Computed values

Compound  Symmetry  Case  Method  Remark  Result
Mg2Pt  C2/c  -  mBEEF  -  electronic density of states near the Fermi level (within about 0.2 eV) 0.282 states/eV per atom
YSc3C2Se2  P3m1  -  PBEsol  -  electronic density of states near the Fermi level (within about 0.2 eV) 0.101 states/eV per atom; Voigt–Reuss–Hill shear modulus 81.46 GPa; polycrystalline Young's modulus (Hill) 198.8 GPa; elastic modulus C11 216.7 GPa; elastic modulus C12 67.14 GPa; elastic modulus C13 64.78 GPa
HfIrCuIn  F-43m  -  HSE12s+SOC  -  electronic density of states near the Fermi level (within about 0.2 eV) 0.531 states/eV per atom; average Fermi velocity 4.761 10⁵ m/s
Zr4AuCu  Cmmm  -  HSE06  -  electronic density of states near the Fermi level (within about 0.2 eV) 0.455 states/eV per atom
CaAuSi  P4/nmm  -  GAM  -  electronic density of states near the Fermi level (within about 0.2 eV) 0.527 states/eV per atom
WMoVCrC2  P4mm  on the lattice of NbMoVCrC2  vdW-DF3-opt1  -  electronic density of states near the Fermi level (within about 0.2 eV) 0.528 states/eV per atom
TiRu  Pnma  -  SOGGA11  -  electronic density of states near the Fermi level (within about 0.2 eV) 0.712 states/eV per atom
Ni5Au  P4/mmm  -  LDA  -  electronic density of states near the Fermi level (within about 0.2 eV) 1.619 states/eV per atom; spin polarisation near the Fermi level -70.82 %; maximum atom-resolved spin moment 0.572 Bohr magnetons
LaGa2  Fd-3m  -  r²SCAN+SOC  -  electronic density of states near the Fermi level (within about 0.2 eV) 0.516 states/eV per atom
Sc3IrRh2Ga3  P-62m  -  LDA  doubtful  electronic density of states near the Fermi level (within about 0.2 eV) 0.652 states/eV per atom
Ta2AuGa  Cmm2  -  PBEsol  -  electronic density of states near the Fermi level (within about 0.2 eV) 0.502 states/eV per atom; average Fermi velocity 4.332 10⁵ m/s; directionally averaged bare plasma frequency 4.457 eV; ρ0λ averaged over transport directions 14.68 10⁻¹⁶ Ω m²
BaAuZnIn  R3m  -  vdW-DF3-opt2  -  electronic density of states near the Fermi level (within about 0.2 eV) 0.752 states/eV per atom; average Fermi velocity 3.940 10⁵ m/s